Simulation summary

## polar orthorhombic HfO2 (Pca21), hafnium-site silicon (Si(Hf)), charge +1, spin 1/2, about C1 symmetry, nucleus: Hf with 7 O at 2.10 to 2.24 Å, 3.62 Å from the atom with the most spin
PBEsol on HSE06 geometries results
remark: the electron may be partly the host's own; the isotropic part lacks core polarization
isotropic component of the ¹⁷⁷Hf hyperfine tensor: -8.92 MHz
¹⁷⁷Hf dipolar HFC A_dip (A∥ = A_iso + 2A_dip): 0.19 MHz

## wurtzite Ga0.75Sc0.25N doped with 8.33% La on the cation sites, stress-free, one quasi-random Ga32Sc12La4N48 cell
r2SCAN+rVV10 results
remark: not checked against measurements
κ⊥ (static, perpendicular to c, fixed strain): 11.98
static dielectric tensor component ε33 at fixed strain: 15.19

## OH-terminated amorphous Al2O3 (7.2 OH nm⁻²), reaction O-H* + SiMe3Cl → O-SiMe3* + HCl (SiMe3Cl = chlorotrimethylsilane), 1.11 nm² cell
optB88-vdW//r2SCAN+rVV10 results
remark: r2SCAN+rVV10 missed its lab check on barriers; a lower path may exist; one patch of a glass that a learned potential made; other bonds change too; the slab has a lower form
barrier height measured from the adsorbed state: 0.48 eV
transition-state energy referenced to the reactants at infinite separation: -0.37 eV
max ΔE‡ from a minimum on the path: 0.68 eV

## C dangling bond on a top-layer C_Si antisite back-bonded to three C atoms near the polar-face SiO2/4H-SiC interface (model 4), 1.1 Å into the 4H-SiC from interface 1, the Si face, (0001), of 4H-SiC against SiO2
HSE results
remark: one site in one model; this method failed its lab check
effective Hubbard correlation energy U of the defect at charge 0: 1.88 eV

## beta-Ga2O3 (C2/m), interstitial nitrogen atom (N(i)), net spin 1 μB at charge 0 and 0 μB at charge -1, in a metastable form at charge 0
HSE results
mass-weighted structural difference ΔQ = (Σ mi ΔR_i²)^½ between charge states 0 and -1: 2.70 amu^½ Å
maximum atomic displacement between charge states 0 and -1: 0.21 Å

## the (10-13)[1-210] symmetric tilt grain boundary in AlB2-type TiB2
GGA-PBEsol results
remark: not checked against measurements
GB energy: 2.734 J/m^2

## amorphous oxide with a metal composition of In:Ga:Zn = 1:3:2, O atom (bonded to 3 Ga; 2.78 Å from the defect) at an O vacancy holding one H (charge -1; as H on metal; the missing O was bonded to 3 Ga; nearest metals Ga at 1.6 Å, Ga at 1.8 Å, Ga at 2.1 Å, Ga at 3.4 Å and Ga at 3.6 Å)
r²SCAN results
remark: not checked against measurements; a learned potential made the glass; metals trap two of the electrons, and in HSE06 such forms are almost never as stable as charge +1; without the cell's charged background, about 0.2 eV higher per unit of positive charge; with the core hole its sign may differ
initial-state contribution to the O 1s binding energy shift from the average over O atoms in the defect-free film: -0.24 eV
O 1s binding energy shift in the initial-state approximation, relative to the same atom without the defect: -0.17 eV

## dissociation of GeHI into GeH and I in the gas phase
CCSD(T)//ωB97X-D3(BJ) results
remark: not checked against measurements
D_0: 2.73 eV

## r-TiO2 (rutile phase), (110) film strained 50% of the way to the lattice of MoO2, space group Imma, the ideal rutile cell's axes a ≤ b
LDA results
remark: the same calculation in r2SCAN+rVV10 missed its lab check; r2SCAN+rVV10 missed a lab check of how strain shifts anatase's soft mode; undoped rutile TiO2 comes out much too soft
soft-mode frequency ωs in the a direction: 122 cm^-1
ω_soft (E ∥ b): 122 cm^-1
frequency of the soft mode polarized along c: 116 cm^-1
fraction of the a-axis ionic permittivity due to the soft mode: 0.15
relative weight of the soft mode in the phonon part of the permittivity (E ∥ b): 0.15
Δε_soft/ε_ion along c: 0.27

## gaseous ReO3F, name: fluorotrioxorhenium
ωB97M-V//ωB97X-D3(BJ) results
O 2p contribution to the orbital from which the electron is removed in vertical ionisation: 98 %
RMS radius of the orbital vacated by vertical ionization: 1.6 Å

## the Al adatom on Al-terminated C2/m CuAl(11-1), top atoms shifted to the lowest form found in the cut's own cell, cell with β = 125°
r²SCAN results
remark: this method missed its lab check on pure metals' adatoms; a lower path may exist; another, rearranged cut of this plane is lower; this form of the face wouldn't be stable in equilibrium
diffusion barrier Em perpendicular to [1-10]: 0.94 eV

## 2H-WS2 (P63/mmc) with P on 6.25% of the S sites (2.3×10²¹ cm⁻³), bulk layered crystal, periodic array of neutral dopants, at the undoped r2SCAN+rVV10 lattice, site symmetry 3m
r2SCAN+rVV10 results
remark: not checked against measurements
mean nearest-neighbour distance of phosphorus: 2.412 Å
P off-center displacement: 0.04 Å
average nearest-neighbor distance of the replaced atom in the undoped crystal: 2.409 Å

## bare Al(111) surface, adsorbed product of the step MoCl5 → MoCl4* + Cl*, coverage 0.91 per nm²
r2SCAN on r2SCAN+rVV10 geometries results
remark: the product may have lower forms
work function (WF) of the surface with the adsorbed species: 5.06 eV

## Si, gallium-vacancy complex (V(Si)–Ga(Si)), net spin 0 μB at charge +1 and 1 μB at charge 0
r²SCAN results
remark: such values missed their lab check
relaxation energy in charge state +1, from the equilibrium geometry of charge state 0: 0.10 eV
Huang–Rhys factor for lattice relaxation after the charge-state change 0 → +1, evaluated in charge state +1: 7.4
1D effective phonon energy ħΩ, charge +1, +1/0 CCD: 14 meV
relaxation energy in charge state 0, from the equilibrium geometry of charge state +1: 0.09 eV
Huang–Rhys factor for lattice relaxation after the charge-state change +1 → 0, evaluated in charge state 0: 7.7
1D effective phonon energy ħΩ, charge 0, +1/0 CCD: 12 meV

## wurtzite AlN doped with 33.3% Er on the cation sites, stress-free, one quasi-random Al32Er16N48 cell, uniform polarization reversal through the layered hexagonal structure
HSE06 on r2SCAN+rVV10 geometries results
remark: not checked against measurements
ferroelectric switching barrier: 201.0 meV per formula unit

## GaAs (gallium arsenide) (F-43m), in biaxial tension in (111), equal strains in the plane, free along its normal
r²SCAN results
change in volume when biaxially strained by 24%: 42.4 %

## Ge-doped polar orthorhombic Hf0.25Zr0.75O2 (Pca2₁) with Ge on 6.25% of cation sites, stress-free, one quasi-random Zr23Hf7Ge2O64 cell
LDA results
remark: not checked against measurements
Hill average of the bulk modulus, KH: 213 GPa
GH: 101 GPa

## aqueous-phase hydrolysis by H2O of the Si–N bond of the SiO_xN_y model cluster Si(OSiH3)2(NH2)-NHSiH3, 3 further explicit waters, in pure water, associative path
PBE0-D3(BJ)/SMD//B3LYP-D4 results
remark: this method missed its lab check; in ωB97M-V/SMD it lies below a neighboring minimum, so is no barrier from that side
free energy of the third transition state (Si-N bond breaking) with respect to the isolated reactants at 25 °C: 17.5 kJ mol⁻¹

## Mg substituting for one Ni atom at a depth of 0.2 Å in Al/Ni-terminated NiAl(110), Mg relaxes off the site
rev-vdW-DF2 results
remark: this method missed its lab check on pure metals
Mg-on-Ni substitutional formation energy E_form with chemical potentials from the elemental solids (Ni ferromagnetic): 0.34 eV
energy change on moving the impurity to this site from an equivalent site 4.2 Å below the surface: -1.75 eV

## Rh(acac)2* on Rh(111) with 23.5 B* per nm², 1.57 nm² cell, acac: acetylacetonate
rev-vdW-DF2 results
remark: this method missed its lab check on clean surfaces; the surface itself rearranges; the layer rearranges into a higher form than its reference, and a lower one may exist; the layer has a lower arrangement that the search missed; the search may have missed a lower arrangement of the layer; it binds differently on the clean surface
adsorption energy penalty vs. the clean surface (positive = weaker binding): -1.62 eV

## AlMe2Cl adsorbed on fluorinated MgO(111), with 13.1 bridging F per nm², coverage 1.09 per nm², intact
r2SCAN+rVV10 results
remark: not checked against measurements; counts from the monomer, though the vapour can be largely dimers
adsorption energy (negative if bound): -0.48 eV

## gaseous AsH2Cl, name: chloroarsine
ωB97M-V without VV10//ωB97X-D3(BJ) results
remark: not checked against measurements
static isotropic electronic polarizability α_iso: 7.10 Å³

## the aqueous cleavage of the Si-O bond of Si(OH)F2-OSiH3 (a cluster model of SiO2) by water (helped by H2PO4⁻), 3 further explicit waters, etchant at 1 mol/L, associative path
r2SCAN-D4/SMD//B3LYP-D4 results
remark: this method missed its lab check
ΔG(isolated reactants → Si–O cleavage TS4) at 25 °C: 31.2 kJ mol⁻¹
ΔG of the product complex vs. separated reactants (25 °C): -3.2 kJ mol⁻¹

## amorphous oxide with a metal composition of In:Ga:Zn = 3:1:1, Zn atom (bonded to 5 O at 1.94 to 2.21 Å), defect-free, quenched sample 2
r²SCAN results
remark: such values missed their lab check; a learned potential made the glass
zinc-67 quadrupolar coupling C_Q: -13.9 MHz
electric field gradient asymmetry parameter: 0.64